Simulation summary

Experimentally, ZnTe (F-43m) has a band gap of 2.26 eV (bulk). When zinc telluride is calculated with DD-RSH-CAM with spin-orbit coupling, the theoretical bandgap energy is 2.50 eV.

In experiments on Cu2S (P21/c), the band gap is 1.2 eV (indirect). We ran HSE06 on tetragonal chalcocite (copper(I) sulfide) and found that its theoretical bandgap energy is 1.74 eV.